Task: estimate the r²SCAN+rVV10 result for P$_{4}$O$_{6}$S$_{4}$ (#161).
Answer: net magnetization 0.00 Bohr magnetons per atom

Task: estimate the PBEsol, with the gap widened to HSE06's result for Li$_{3}$BiZn$_{2}$O$_{6}$ (#12).
Answer: high-frequency dielectric constant with the band gap corrected to the HSE06 value 3.9 and static relative permittivity ε$_{r}$ with the bandgap opened to match HSE06 22.9

Task: estimate the r²SCAN+rVV10 with independent particles and HSE06's gap result for CuCdSbSe$_{4}$ (#82).
Answer: independent-particle electronic dielectric constant 10.52, spread in the absorption edge across light polarizations 0.04 eV and linear absorption coefficient at a wavelength of 589 nm 31.64 per μm

Task: estimate the PBEsol, for the best-conducting or the mean polarisation result for Mg$_{6}$AuGa$_{2}$ (#189) (wavelength: 300, thickness: 10).
Answer: energy of the first plasmon for the polarisation of highest conductivity or averaged over polarisations 11.72 eV

Q: What does DFT-PBEsol give for CaHf3S6 (C2/m) (wavelength: 633, thickness: 10)?
A: The color coordinate a* is -11, the b* component in CIE L*a*b* color space is -13, the C* is 17, the solar-weighted absorptance of a planar surface is 61 %, the T$_{vis}$ (daylight, 10 nm thick film) is 68 % and the energy width of the hyperbolic regime is 0.89 eV.

Task: estimate the time-dependent LDA result for RbEuS4 (P4/nbm).
Answer: position of the main maximum of −Im(1/ε) in TD-DFT 20.3 eV

Task: estimate the DFT-PBE result for Na$_{3}$AuCd$_{2}$S$_{2}$ (#166).
Answer: E$_{form}$ -0.70 eV per atom

Task: estimate the r²SCAN+rVV10 result for K2Cd(SeO4)2·2H2O (P-1).
Answer: theoretical density 3.52 g/cm^3, formation energy with respect to competing phases -12 meV per atom and cohesive energy per atom 3.72 eV per atom

Q: What does DFT-r2SCAN give for BaPdP (#198)?
A: The current spin polarization P (majority minus minority) is 0.0 %.

Q: What does DFT-r2SCAN give for Tl$_{4}$BS$_{3}$Br (#8)?
A: The E$_{form}$ is -0.58 eV per atom.

Task: estimate the DFT-HSE06 result for matlockite-type bismuthyl chloride.
Answer: computed direct band gap 4.11 eV
In the lab, it shows a smallest direct gap of 3.5 eV (298 K, optical absorption).

Q: What does DFT-r2SCAN give for rhodium triphosphide (#204)?
A: The bulk modulus B is 162 GPa, the shear modulus is 109 GPa and the Young's modulus is 268 GPa.